DFT results

Ta2Mn(001) slab (space group I4/mmm), thickness t = 9.7 Å; PBEsol; mean density of states in a window of roughly ±0.2 eV centred on EF: 1.115 states/eV per atom
AuAgIn(110) slab (space group I4mm), thickness t = 11.2 Å; r2SCAN; mean density of states in a window of roughly ±0.2 eV centred on EF: 0.233 states/eV per atom
Y2IrSi(010) slab (space group Amm2), thickness t = 10.3 Å; HSE12; mean density of states in a window of roughly ±0.2 eV centred on EF: 0.455 states/eV per atom
ordered Hf0.75Ti0.25P, (11-20)-cut slab, ≈7 Å thick, P → Sb substitution at the outermost P sites; PBEsol; mean density of states in a window of roughly ±0.2 eV centred on EF: 0.672 states/eV per atom
AgCu2Al(110) slab (space group P4mm), thickness t = 10.9 Å; HSE06; mean density of states in a window of roughly ±0.2 eV centred on EF: 0.287 states/eV per atom
platinum monoboride (space group P-3m1); PBEsol; mean density of states in a window of roughly ±0.2 eV centred on EF: 0.090 states/eV per atom
ScZrInGa(110) slab (space group P4mm), thickness t = 8.7 Å; r2SCAN; mean density of states in a window of roughly ±0.2 eV centred on EF: 0.861 states/eV per atom
TiNb2Mo (space group Fm-3m), (110) surface, 9.1 Å film; r2SCAN; mean density of states in a window of roughly ±0.2 eV centred on EF: 1.404 states/eV per atom
CrNiP(001) slab (space group Pnma), thickness t = 6.7 Å; r2SCAN (remark: not the ground state); mean density of states in a window of roughly ±0.2 eV centred on EF: 0.448 states/eV per atom; spin polarisation of the electronic states near the Fermi level: 49.96 %; largest local magnetic moment (spin contribution): 3.497 Bohr magnetons
YNiIn (space group P-62m), (10-10) surface, 19.1 Å film; r2SCAN; mean density of states in a window of roughly ±0.2 eV centred on EF: 0.767 states/eV per atom
MnNi3Ga(110) slab (space group C2/c), thickness t = 7.8 Å; HSE06; mean density of states in a window of roughly ±0.2 eV centred on EF: 0.300 states/eV per atom; spin polarisation of the electronic states near the Fermi level: -9.10 %; largest local magnetic moment (spin contribution): 4.136 Bohr magnetons
Pd4CuSn(010) slab (space group C2/m), thickness t = 12.9 Å; PBEsol (remark: doubtful); mean density of states in a window of roughly ±0.2 eV centred on EF: 0.421 states/eV per atom
Ta2Mo(100) slab (space group C2/m), thickness t = 8.0 Å; PBEsol; mean density of states in a window of roughly ±0.2 eV centred on EF: 1.121 states/eV per atom
La6CuSe5(010) slab (space group C2/m), thickness t = 12.7 Å; r2SCAN; mean density of states in a window of roughly ±0.2 eV centred on EF: 0.601 states/eV per atom
Ni5Sn(100) slab (space group Cmmm), thickness t = 7.3 Å; BEEF-vdW; mean density of states in a window of roughly ±0.2 eV centred on EF: 1.394 states/eV per atom; spin polarisation of the electronic states near the Fermi level: -38.18 %; largest local magnetic moment (spin contribution): 0.264 Bohr magnetons
Hf2AlC MAX phase; HSE12; mean density of states in a window of roughly ±0.2 eV centred on EF: 0.222 states/eV per atom
Mg5PdCu4 (space group P4/mmm); HSE06; mean density of states in a window of roughly ±0.2 eV centred on EF: 0.272 states/eV per atom
AuAg2SiSe4 (space group I-42m); HSE06; mean density of states in a window of roughly ±0.2 eV centred on EF: 0.570 states/eV per atom
Ag3Cu(100) slab (space group P4/nmm), thickness t = 5.7 Å; LDA; mean density of states in a window of roughly ±0.2 eV centred on EF: 0.279 states/eV per atom
Nb3IrPt2 (space group P4/mmm); PBEsol; mean density of states in a window of roughly ±0.2 eV centred on EF: 0.656 states/eV per atom
NpPd2Si2(100) slab (space group I4/mmm), thickness t = 6.0 Å; PBEsol (remark: not the ground state); mean density of states in a window of roughly ±0.2 eV centred on EF: 1.808 states/eV per atom; spin polarisation of the electronic states near the Fermi level: 63.73 %; largest local magnetic moment (spin contribution): 3.780 Bohr magnetons
Ta2RuPt(001) slab (space group C2/m), thickness t = 4.8 Å; HSE06 (remark: doubtful); mean density of states in a window of roughly ±0.2 eV centred on EF: 0.776 states/eV per atom
FeCoSi(010) slab (space group Pnma), thickness t = 5.6 Å; vdW-DF2; mean density of states in a window of roughly ±0.2 eV centred on EF: 0.932 states/eV per atom; spin polarisation of the electronic states near the Fermi level: -32.03 %; largest local magnetic moment (spin contribution): 2.247 Bohr magnetons
CrPd8 (space group I4/mmm), (100) surface, 4.1 Å film; PBEsol (remark: not the ground state); mean density of states in a window of roughly ±0.2 eV centred on EF: 2.032 states/eV per atom; spin polarisation of the electronic states near the Fermi level: 25.93 %; largest local magnetic moment (spin contribution): 2.832 Bohr magnetons
Ta2WAl (space group P4/mmm); r2SCAN; mean density of states in a window of roughly ±0.2 eV centred on EF: 0.491 states/eV per atom; ⟨vF⟩: 3.871 10⁵ m/s
V3W3Ge2 (space group R32), (10-10) surface, 9.8 Å film; HSE06; mean density of states in a window of roughly ±0.2 eV centred on EF: 0.494 states/eV per atom
EuCrO3, (001)-cut slab, ≈8 Å thick, O → Se substitution at the outermost O sites; PBEsol; mean density of states in a window of roughly ±0.2 eV centred on EF: 1.410 states/eV per atom; spin polarisation of the electronic states near the Fermi level: 100 %; largest local magnetic moment (spin contribution): 6.393 Bohr magnetons
CaSc4Zn5 (space group P4/mmm), (101) surface, 9.9 Å film; PBEsol; mean density of states in a window of roughly ±0.2 eV centred on EF: 1.077 states/eV per atom
MnNi2Cu(100) slab (space group I4/mmm), thickness t = 5.4 Å; HSE06; mean density of states in a window of roughly ±0.2 eV centred on EF: 0.270 states/eV per atom; spin polarisation of the electronic states near the Fermi level: 13.07 %; largest local magnetic moment (spin contribution): 4.278 Bohr magnetons
Y3CuZn2 (space group P4/mmm), (101) surface, 9.9 Å film; r²SCAN+D3(BJ)-ATM; mean density of states in a window of roughly ±0.2 eV centred on EF: 0.870 states/eV per atom
CoNiB(010) slab (space group Fdd2), thickness t = 4.6 Å; PBEsol+SOC; mean density of states in a window of roughly ±0.2 eV centred on EF: 0.917 states/eV per atom; largest local magnetic moment (spin contribution): 0.714 Bohr magnetons; max. abs. orbital moment on a single atom: 0.038 Bohr magnetons
zirconium dodecaboride(001) slab (space group Fm-3m), thickness t = 7.4 Å; LDA; mean density of states in a window of roughly ±0.2 eV centred on EF: 0.248 states/eV per atom